- one Ag atom on free-standing monolayer 1H-WSe2 with two neighbouring Se vacancies in the upper face, where it lands from below: r2SCAN+rVV10 Bader charge of Ag 0.45 e, Hirshfeld moment of Ag 0.01 μB, net spin moment 1 μB, shortest Ag-Se distance 2.69 Å